Simulation summary

We ran PBE+D3(BJ) on MoCl [#166] and found that its density of states within about 0.2 eV of the Fermi level is 1.018 states/eV per atom, its mean Fermi velocity is 2.365 10⁵ m/s, its Drude plasma energy (mean over directions) is 3.122 eV, its Drude plasma energy (in the basal plane) is 3.720 eV, its Drude plasma energy (along c) is 1.248 eV and its resistivity times mean free path, ρλ (mean over directions) is 13.79 10⁻¹⁶ Ω m².
When PtNi3Si4 [Pm] (+2.4% biaxial strain in the (010) plane) is calculated with DFT (r2SCAN), the density of states within about 0.2 eV of the Fermi level is 0.295 states/eV per atom.
When Zn$_{2}$HfZrO$_{6}$ [#123] is calculated with r2SCAN+rVV10 (remark: doubtful), the density of states within about 0.2 eV of the Fermi level is 0.134 states/eV per atom.
We ran vdW-DF2 on TiMoSi$_{2}$ [#31] and found that its density of states within about 0.2 eV of the Fermi level is 0.497 states/eV per atom.
When ScBN$_{2}$ [#187] (at the lattice parameters of AlBN$_{2}$) is calculated with DFT (LDA), the density of states within about 0.2 eV of the Fermi level is 0.411 states/eV per atom and the mean Fermi velocity is 2.667 10⁵ m/s.
When Pt2Pd2GeSn [Pmmm] is calculated with SCAN, the density of states within about 0.2 eV of the Fermi level is 0.267 states/eV per atom.
When Ba2BiTaO6 [P4/mmm] is calculated with DFT (PBE), the density of states within about 0.2 eV of the Fermi level is 0.102 states/eV per atom.
We ran PBE+D3(BJ) on hcp copper [#194] (under biaxial strain of -1.6% in the (0001) plane) and found that its density of states within about 0.2 eV of the Fermi level is 0.322 states/eV per atom, its mean Fermi velocity is 10.06 10⁵ m/s and its energy relative to the unstrained cell is 7.477 meV/atom.
We ran DFT (PBE) on NiPdSi$_{2}$ [#31] (at the lattice parameters of PtPdSi$_{2}$) and found that its density of states within about 0.2 eV of the Fermi level is 0.297 states/eV per atom.
When FeNiB2 [I-4m2] (-4.5% biaxial strain in the (110) plane) is calculated with DFT (PBEsol), the density of states within about 0.2 eV of the Fermi level is 0.583 states/eV per atom, the spin polarisation near the Fermi level is -60.44 %, the largest spin moment on one atom is 0.802 μB, the energy relative to the unstrained cell is 66.45 meV/atom and the mean in-plane stress, positive in tension is -32.43 GPa.
When NiPd [#166] is calculated with DFT (r2SCAN), the density of states within about 0.2 eV of the Fermi level is 0.511 states/eV per atom, the mean Fermi velocity is 5.300 10⁵ m/s, the spin polarisation near the Fermi level is -43.56 % and the largest spin moment on one atom is 1.041 μB.
When FeCoPdNi [#47] is calculated with revTPSS, the density of states within about 0.2 eV of the Fermi level is 0.507 states/eV per atom, the mean Fermi velocity is 4.109 10⁵ m/s, the spin polarisation near the Fermi level is -44.93 % and the largest spin moment on one atom is 2.900 μB.
When MoWCO [#156] is calculated with DFT (PBEsol), the density of states within about 0.2 eV of the Fermi level is 0.374 states/eV per atom and the mean Fermi velocity is 3.159 10⁵ m/s.
When ReSSe [R3m] is calculated with PBE+D3(BJ), the density of states within about 0.2 eV of the Fermi level is 0.688 states/eV per atom and the mean Fermi velocity is 3.535 10⁵ m/s.
We ran DFT (PBE) on TiW [#65] (under biaxial strain of +3% in the (010) plane) and found that its density of states within about 0.2 eV of the Fermi level is 1.534 states/eV per atom, its mean Fermi velocity is 3.710 10⁵ m/s, its energy relative to the unstrained cell is 22.80 meV/atom and its mean in-plane stress, positive in tension is 7.185 GPa.
We ran DFT (PBE) on Pb3SiGe4 [P-43m] and found that its density of states within about 0.2 eV of the Fermi level is 0.159 states/eV per atom.